Simulation summary

## B2FePd (space group I-4m2)
MACE-MPA-0 (machine-learned potential) results
G_VRH: 66.61 GPa
Young's modulus (Voigt–Reuss–Hill average): 181.6 GPa
stiffness matrix element C11: 277.6 GPa
stiffness matrix element C12: 161.9 GPa
stiffness matrix element C13: 199.8 GPa
stiffness matrix element C33: 341.3 GPa

## F3Ga2In2N3 (space group R3)
PET-MAD-S 1.6 (machine-learned potential) results
G_VRH: 46.49 GPa
Young's modulus (Voigt–Reuss–Hill average): 119.8 GPa
stiffness matrix element C11: 265.0 GPa
stiffness matrix element C12: 112.0 GPa
stiffness matrix element C13: 26.69 GPa
stiffness matrix element C33: 108.4 GPa

## B1 AlN
MEAM (force field) results
G_VRH: 214.8 GPa
Young's modulus (Voigt–Reuss–Hill average): 511.8 GPa
ΔE relative to the WZ phase: 66.22 meV atom⁻¹
Poisson's ratio ν_H in the Hill approximation: 0.191
polycrystalline longitudinal elastic wave velocity v_l: 11.90 km/s
S-wave velocity of the polycrystalline material: 7.350 km/s
lab value: AlN (P63mc): shear modulus = 126 GPa (ceramic, hot-pressed), Young's modulus = 350 GPa (typical value), Poisson's ratio = 0.25 (ceramic, hot-pressed), longitudinal speed of sound = 10.7 km/s (ceramic, density 3.23 g/cm3); AlN (wurtzite, P63mc): transverse speed of sound = 6333 m/s, or 6.333 km/s

## Al2CoNi (space group R3m)
EAM (force field) results
remark: doubtful: it relaxed to a cell whose proportions differ from the given one's by over 8%
G_VRH: 36.83 GPa
Young's modulus (Voigt–Reuss–Hill average): 95.41 GPa
stiffness matrix element C11: 126.2 GPa
stiffness matrix element C12: 50.89 GPa
stiffness matrix element C13: 48.00 GPa
stiffness matrix element C33: 154.4 GPa

## wurtzite MgO (space group P63mc)
rigid-ion Morse (force field) results
G_VRH: 28.03 GPa
Young's modulus (Voigt–Reuss–Hill average): 77.79 GPa
energy relative to the rock-salt phase: 135.4 meV atom⁻¹
lab value: MgO (cubic, Fm-3m): Young's modulus = 320 GPa; MgO (periclase, Fm-3m): shear modulus = 131 GPa (298 K, VRH aggregate from single-crystal moduli)

## BeCd3S2Se2 (space group P3m1)
MACE-MPA-0 (machine-learned potential) results
G_VRH: 17.91 GPa
Young's modulus (Voigt–Reuss–Hill average): 48.42 GPa
stiffness matrix element C11: 74.18 GPa
stiffness matrix element C12: 43.56 GPa
stiffness matrix element C13: 37.10 GPa
stiffness matrix element C33: 110.8 GPa

## InO3V (space group Pnma)
PET-OMat-S (machine-learned potential) results
G_VRH: 58.64 GPa
Young's modulus (Voigt–Reuss–Hill average): 158.3 GPa
Poisson's ratio ν_H in the Hill approximation: 0.349
polycrystalline longitudinal elastic wave velocity v_l: 6.380 km/s
S-wave velocity of the polycrystalline material: 3.070 km/s
Debye temperature from elastic wave velocities: 456.4 K

## ZrNbBSi (space group R3m)
PET-OMat-S (machine-learned potential) results
G_VRH: 73.67 GPa
Young's modulus (Voigt–Reuss–Hill average): 190.7 GPa
stiffness matrix element C11: 245.0 GPa
stiffness matrix element C12: 95.97 GPa
stiffness matrix element C13: 119.7 GPa
stiffness matrix element C33: 229.5 GPa

## Cd2SSe (space group R-3m)
DFT (PBE) results
G_VRH: 30.19 GPa
Young's modulus (Voigt–Reuss–Hill average): 78.66 GPa
stiffness matrix element C11: 105.1 GPa
stiffness matrix element C12: 47.01 GPa
stiffness matrix element C13: 47.20 GPa
stiffness matrix element C33: 104.7 GPa

## Cu5Pt (space group P2/m)
EAM (force field) results
G_VRH: 52.89 GPa
Young's modulus (Voigt–Reuss–Hill average): 140.9 GPa

## GeO3Sn (space group Pm-3m)
DFT-LDA results
G_VRH: 82.32 GPa
Young's modulus (Voigt–Reuss–Hill average): 215.0 GPa
stiffness matrix element C11: 342.5 GPa
stiffness matrix element C12: 105.3 GPa
stiffness matrix element C44: 64.24 GPa

## MgAgAs-type AuLuSn
PET-OMAD-S (machine-learned potential) results
G_VRH: 38.22 GPa
Young's modulus (Voigt–Reuss–Hill average): 100.5 GPa
stiffness matrix element C11: 138.5 GPa
stiffness matrix element C12: 66.91 GPa
stiffness matrix element C44: 39.93 GPa
Poisson's ratio ν_H in the Hill approximation: 0.315